Calculated properties

LuMn4Al8 in No. 139, pressurized to 4 GPa
functional: r²SCAN
N(E) within ~0.4 eV of E_F: 0.527 states/eV per atom

hexagonal CuSe
functional: r2SCAN+D3(BJ)
N(E) within ~0.4 eV of E_F: 0.317 states/eV per atom